Computed values

Within Tersoff (force field), SiGe₂ in C222₁ is found to have an enthalpy of mixing ΔH_mix with respect to pure P43212 germanium and P43212 silicon of 18.47 meV atom⁻¹.